formula & space group & case & theory & remark & result \\
\hline
amorphous ternary oxide containing gallium and zinc in a mole ratio of 5 to 1 & - & O atom (bonded to 2 Ga and 1 Zn; 3.43 Å from the defect) at an O vacancy holding one H (charge +1; as H on metal; the missing O was bonded to 3 Ga; nearest metals Ga at 1.8 Å, Ga at 1.8 Å, Ga at 2.0 Å, Zn at 2.9 Å and Ga at 3.0 Å) & HSE06 on r²SCAN geometries & such values missed their lab check; a learned potential made the glass & oxygen-17 quadrupolar coupling C_Q 5.08 MHz \\
bare monoclinic-phase HfO2 (-111) substrate & - & Co atom (in C11H10Co2O5; bonded to 4 C and Co, and to O of the surface) of the adsorbed product of the step CCTBA → CO* + C11H10Co2O5* (CCTBA dissociates at its Co-C bond), areal coverage of 0.76 per square nanometer & HSE06 ΔSCF on r²SCAN+rVV10 geometries & its lab check passed, but had no case like this; its calibration, in a metal, may not carry over; the product may have lower forms; less sure for a transition metal in a compound & Co 2p3/2 BE (vs. E_vac of the adsorbate-free surface, one-point calibration to experiment) 785.87 eV \\
amorphous ternary oxide containing indium and zinc in a mole ratio of 1 to 5 & - & O atom (bonded to 1 In and 3 Zn; 3.09 Å from the defect) at interstitial H (charge -1; as H on metal; nearest metals Zn at 1.6 Å, Zn at 1.9 Å, Zn at 2.1 Å, Zn at 3.0 Å and Zn at 3.1 Å) & HSE06 on r²SCAN geometries & such values missed their lab check; a learned potential made the glass; usually not the lowest form at this charge & oxygen-17 quadrupolar coupling C_Q -2.93 MHz \\
amorphous ternary oxide containing gallium and zinc in a mole ratio of 1 to 2 & - & Zn atom (bonded to 4 O; 3.86 Å from the defect) at an O vacancy holding one H (charge -1; as H on metal; the missing O was bonded to 2 Ga and 1 Zn; nearest metals Zn at 1.8 Å, Ga at 1.9 Å, Ga at 2.1 Å, Zn at 2.7 Å and Ga at 3.4 Å) & r²SCAN & such values missed their lab check; a learned potential made the glass; metals trap two of the electrons, and in HSE06 such forms are almost never as stable as charge +1 & ⁶⁷Zn quadrupolar coupling constant C_Q 18.2 MHz; electric field gradient asymmetry parameter 0.09 \\
added carbon atom in amorphous Ta50Si20N30 & - & one supercell, lowest-energy site, neighbors Ta 2.06, Ta 2.09, Ta 2.23, Ta 2.31, Ta 2.36, Ta 2.44 Å, no zero-point energy & r²SCAN & not checked against measurements; a most stable site has a host atom moved to another place, and a lower one may have been missed; a learned potential made the glass & lowest-energy-site solution energy per atom vs. diamond -0.38 eV \\
surface reaction SiH2I2* → SiH2I* + I* on the silicon-terminated (111) face of C54-phase TiSi2 at an initial CH3CH(CH3)O coverage of 4.4 per nm² & - & supercell area of 1.36 nm² & harmonic transition-state theory on r²SCAN+rVV10//rev-vdW-DF2 & the same calculation in rev-vdW-DF2 missed its lab check on clean surfaces' barriers; the surface itself rearranges; the layer rearranges into a lower form than its reference; an adsorbed state may be short-lived; the layer has a lower arrangement that the search missed; counts from the reactant's rearranged layer; the top may be too high, as its layer is in a higher form than the reactant's; the search may have missed a lower arrangement of the layer; getting through the layer probably has a higher barrier; no saddle, and the path may rise further & log10 of the forward rate constant in s⁻¹ at 200 °C -2.1; log10 of the forward rate constant in s⁻¹ at 300 °C 0.3; log10 of the forward rate constant in s⁻¹ at 400 °C 1.9 \\
hydrolytic cleavage of the silicon–oxygen bond of the SiO2 model compound Si(OH)3-OSi(OSiH3)3 facilitated by aqueous H3PO4 & - & extra explicit waters: 3, etchant: 1 M, mechanism: associative & ωB97M-V/SMD//B3LYP-D4 & this method missed its lab check & relative electronic energy of the pre-reactive complex (separated reactants set to zero) -56.3 kJ/mol; Eel(TS1, Si-O formation) − Eel(separated reactants) -9.6 kJ/mol; electronic energy of INT (adduct) relative to infinitely separated reactants -29.7 kJ/mol; electronic energy change from the separated reactants to the second transition state, in which the Si–O bond is cleaved and 2 H transfers take place 5.6 kJ/mol; electronic energy of the post-reaction complex with respect to the separated reactants -41.8 kJ/mol \\
AbA-BcB-AbA-BcB-CaC-BcB-stacked 6L WS2 & - & bottom-up stacking notation, uppercase anions & LDA & not checked against measurements & separation of the closest atomic planes of layers 1 and 2 (numbered bottom to top) 2.934 Å; separation of the closest atomic planes of layers 2 and 3 (numbered bottom to top) 2.942 Å; separation of the closest atomic planes of layers 3 and 4 (numbered bottom to top) 2.944 Å; separation of the closest atomic planes of layers 4 and 5 (numbered bottom to top) 2.941 Å; separation of the closest atomic planes of layers 5 and 6 (numbered bottom to top) 2.934 Å \\
nickel silicide NiSi2 & Fm-3m & Co_Ni & RPBE on r²SCAN geometries & not checked against measurements & defect formation energy of dissolved Co, chemical potentials fixed by bulk Co and bulk Ni -0.57 eV \\
clean (111) surface of bixbyite Sc2O3 & - & reaction Sc* + 3 H(Me2amd)(g) → Sc vacancy holding 3 H + Sc(Me2amd)3(g) (Me2amd = N,N'-dimethylacetamidinate) at a top Sc atom (originally bonded to 5 O), 1.67 nm² supercell & rev-vdW-DF2//r²SCAN+rVV10 & r2SCAN+rVV10 missed its lab check on which materials etch & overall ΔE per removed atom 0.88 eV \\
gaseous Ru(acac)(cod) & - & name: (acetylacetonato)(1,5-cyclooctadiene)ruthenium & binary-encounter-Bethe (BEB) theory on G0W0 levels//ωB97X-D3(BJ) & not checked against measurements & Maxwellian EII rate coefficient at kT_e = 2 eV 2.2e-15 m³/s; Maxwellian EII rate coefficient at kT_e = 3 eV 1.4e-14 m³/s; Maxwellian EII rate coefficient at kT_e = 5 eV 7.4e-14 m³/s; Maxwellian EII rate coefficient at kT_e = 10 eV 3.4e-13 m³/s \\
α-cristobalite SiO2(101) with a single-silanol density of 4.9 nm⁻² & - & band of the Hf-N stretch of N bonded to two C and Hf (mixed with the skeletal bend at N bonded to two C and Hf; the lower in wavenumber of 2 such; one mode per cell) at the reacting site before the step O-Hf(C5H5)(NMe2)2* → O-HfH(C5H5)(NMe2)* + MeN=CH2 (earlier: HfCp(NMe2)3 binds at O-H and loses NMe2 as HNMe2), 1.6 nm² surface cell & r²SCAN+rVV10 & - & mean internuclear distance r of the bonds taking part in the stretch 2.104 Å; Cartesian force constant of the bonded pair projected onto the bond axis 12.1 eV/Å²; weight of the assigned motion in the band 38 % \\
the gas-phase abstraction Pt(CH3)3Cp + CH3 → Pt(CH2)(CH3)2Cp + CH4 & - & - & transition-state theory with Eckart tunneling on ωB97M-V//ωB97X-D3(BJ) & not checked against measurements & log10 of the per-collision reaction probability at 100 °C in the high-pressure limit -9.9; log10 of the per-collision reaction probability at 200 °C in the high-pressure limit -8.9; log10 of the per-collision reaction probability at 300 °C in the high-pressure limit -8.2; log10 of the per-collision reaction probability at 400 °C in the high-pressure limit -7.6 \\
InN(0001) with co-adsorbed H on surrounding sites & - & reaction SiH3* + H* → SiH4(g) (recombinative desorption) at two neighbouring top atoms (In-SiH3 and In-H), θ(H) = 3/4, in-plane cell area 1.30 nm² & RPBE//r²SCAN+rVV10 & not checked against measurements & reaction energy including product desorption 0.50 eV \\
fluorinated bixbyite In2O3(111), with 3.4 F per nm² & - & ligand transfer F* + Al(CH3)3 → CH3* + AlF(CH3)2, which hands CH3 to a top In atom (originally bonded to 3 O and 3 F; already with 2 CH3 in place of as many F; already 2.7 Å from its original site), 1.78 nm² cell & ωB97M-V//r²SCAN+rVV10 & r2SCAN+rVV10 missed its lab check on barriers; a higher saddle may lie on the way; other bonds change too; the reagent may bind far more strongly at the surface's O & overall energy barrier, desorption included (largest energy rise from any state to any later state) 2.79 eV \\
niobium nitride Nb4N3 & I4/mmm & fluorine diffusing interstitially, F replacing N at rest, the N atom expelled, fastest diffusion direction, almost isotropic, 1 bar HF + 1 bar H2, ideal dilute solution, no compound phase & r²SCAN + harmonic transition-state theory & not checked against measurements; the lowest interstitial has a host atom off its site, which may take a high barrier to reach & log10 P (permeability in atoms/m/s, T = 100 °C) -46.1; log10 P (permeability in atoms/m/s, T = 400 °C) -17.3; log10 P (permeability in atoms/m/s, T = 800 °C) -3.8 \\
amorphous ternary oxide containing indium and gallium in a mole ratio of 1 to 2 & - & O atom (bonded to 1 In and 2 Ga; 3.05 Å from the defect) at an O vacancy (charge 0; the missing O was bonded to 3 Ga; nearest metals Ga at 1.6 Å, Ga at 2.0 Å, Ga at 2.1 Å, In at 3.3 Å and Ga at 3.4 Å) & LAK on r²SCAN geometries & such values missed their lab check; a learned potential made the glass; includes a lasting rearrangement of the glass & oxygen-17 quadrupolar coupling C_Q 5.05 MHz \\
fluorinated bixbyite Y2O3(111), with 3.1 F per nm² & - & reaction Y* + 3 F* + SiI4(g) → Y vacancy + YF2I(g) + SiFI3(g) at a top Y atom (originally bonded to 3 O and 3 F), 1.94 nm² cell & RPBE//r²SCAN+rVV10 & r2SCAN+rVV10 missed its lab check on which materials etch & overall ΔE per removed atom 5.69 eV \\
niobium nitride Nb2N & P-31m & Sc_Nb, chemical-potential range limited by precipitation of the pure elements or by vacancies forming spontaneously, without other compounds as competing phases & r²SCAN & not checked against measurements & Sc impurity formation energy in the Nb-rich limit, referenced to bulk Sc -0.74 eV; Sc impurity formation energy in the N-rich limit, referenced to bulk Sc -2.32 eV \\
a Si dangling bond (backed by two Si and one O) with Sb in place of the Si near the interface of Al2O3 on Si(001) & - & 0.6 Å into the Si from interface 2, the lower (001) face of Si against Al2O3 & HSE & one site in one model & net magnetic moment (spin only) in charge state 0 0.00 Bohr magnetons; nearest-neighbour distance of the Sb atom (Sb–O), q = 0 2.231 Å; net atomic charge on the Sb atom from IAO population analysis, charge state 0 0.56 e \\
a-InGaZnO (In:Ga:Zn = 4:1:1) & - & In atom (bonded to 6 O; 3.91 Å from the defect) at an O vacancy holding two H (charge +2; as one H on metal and a hydroxyl; the missing O was bonded to 4 In; nearest metals In at 2.1 Å, In at 2.3 Å, In at 2.5 Å, In at 2.6 Å and Ga at 3.3 Å) & HSE06 on r²SCAN geometries & such values missed their lab check, which had only other elements; a learned potential made the glass & ¹¹⁵In quadrupolar coupling constant C_Q -224 MHz \\
gaseous TiCpCl3 & - & name: trichloro(cyclopentadienyl)titanium & binary-encounter-Bethe (BEB) theory on G0W0 levels//ωB97X-D3(BJ) & not checked against measurements & peak electron-impact total ionization cross section (TICS) 25.3 Å²; electron kinetic energy at the ionisation cross-section peak (E_peak) 71 eV \\
O-vacancy defect near the interface between Al2O3 and GaN(0001) & - & 1.1 Å into amorphous Al2O3 from interface 2 (N face, (000-1), of GaN) & TASK & one site in one model; shallow levels aren't counted; a nearby site is lower; a lower state of another sort isn't counted; the defect moves or rebonds away from this site; a lower structure may be missing & equilibrium trap charge state with the Fermi level at Ev of GaN 2 e; equilibrium charge state with EF at the conduction band edge of GaN 0.00 e \\
amorphous In-Ga-Zn oxide (In:Ga:Zn = 10:1:1) & - & Zn atom (bonded to 4 O; 3.07 Å from the defect) at an O vacancy (charge +2; the missing O was bonded to 3 In and 1 Zn; nearest metals In at 2.0 Å, Zn at 2.2 Å, In at 2.2 Å, In at 2.9 Å and Zn at 3.1 Å) & r²SCAN & not checked against measurements; a learned potential made the glass; includes a lasting rearrangement of the glass; without the cell's charged background, about 0.2 eV higher per unit of positive charge; with the core hole its sign may differ & initial-state Zn 1s binding energy relative to the average for zinc in the defect-free film 0.36 eV; ΔEB(Zn 1s, initial state) with respect to the same site in the defect-free cell 0.08 eV \\
Hf_Pt defect in a free-standing 1T-PtSe2 monolayer & - & - & r²SCAN+rVV10 & - & stable charge state at midgap Fermi level 0.00 e \\
added cobalt atom in amorphous silicon oxycarbide with 9% C and no H & - & charge state 0, averaged over the lowest-energy site in each cell & r²SCAN & this method missed its lab check; the glass is a bond-switching model & nearest-neighbor distance of Co 1.97 Å \\
amorphous ternary oxide containing gallium and zinc in a mole ratio of 2 to 1 & - & O atom (bonded to 1 Ga and 2 Zn; 3.21 Å from the defect) at interstitial H (charge -1; as a hydroxyl; nearest metals Ga at 2.5 Å, Zn at 2.5 Å, Ga at 2.5 Å, Ga at 2.7 Å and Ga at 2.8 Å) & LAK on r²SCAN geometries & such values missed their lab check; a learned potential made the glass; metals trap two of the electrons & oxygen-17 quadrupolar coupling C_Q 4.98 MHz \\
shorted capacitor of tetragonal (P4mm) PbTiO3 (001) on SrO-ended SrRuO3(001) and under SrO-ended SrMoO3(001) & - & 17 cation planes thick, ending in TiO2, cubic perovskite SrRuO3 and cubic perovskite SrMoO3 strained to fit the film, abrupt single-domain model, polarized away from the top interface & r²SCAN+rVV10 & not checked against measurements; carriers spilled into the film in r2SCAN+rVV10, so barriers and fields reflect a pinned band edge, not the interface & thickness-direction zero-field polarization of the structure midway through the film 71.5 μC/cm²; dielectric displacement at the film centre 69.3 μC/cm² \\
formation of ring-opened SiHN(C(CH3)(NCH3))(CH3)* from cyclo[C(CH3)N(CH3)SiHN(CH3)]* on Ni(111) & - & - & rev-vdW-DF2 & a lower path, on which other bonds change too, may exist & N-Si bond length in the transition state (breaking bond) 2.13 Å; magnitude of the TS imaginary frequency with the slab atoms held fixed 174 1/cm; net adsorbate charge at the transition state from Bader analysis 0.17 e; change in forward activation energy on including zero-point energy -0.02 eV \\
the gas-phase ligand exchange Ti(CH3)2Cp2 + AlCl3 → Ti(CH3)Cp2Cl + Al(CH3)Cl2 & - & - & transition-state theory with Eckart tunneling on PBE0-D3(BJ)//ωB97X-D3(BJ) & not checked against measurements; overstated, as the saddle lies below the reactants & log10(k∞/cm³ molecule⁻¹ s⁻¹) at 100 °C -9.6; log10(k∞/cm³ molecule⁻¹ s⁻¹) at 200 °C -9.6; log10(k∞/cm³ molecule⁻¹ s⁻¹) at 300 °C -10.2; log10(k∞/cm³ molecule⁻¹ s⁻¹) at 400 °C -11.0 \\
the reaction 5/3 Ni2Al3(s) + NiCl2(g) → 2/3 AlCl3(s) + 13/3 NiAl(s) & - & - & optB88-vdW//rev-vdW-DF2 & this method missed its lab check, putting depositions too far uphill & reaction energy from total electronic energies -4.70 eV; free energy change of the reaction at 200 °C, 1 bar of each gas -3.77 eV; free energy change of the reaction at 300 °C, 1 bar of each gas -3.58 eV; free energy change of the reaction at 400 °C, 1 bar of each gas -3.40 eV \\
perovskite SrZrO3 with 2 Hf for Zr in 8 formula units & - & one quasi-random cell, stress-free, space group P21/m & r²SCAN+rVV10 & not checked against measurements & maximum deviation of oxygen from its ideal crystallographic position 0.46 Å \\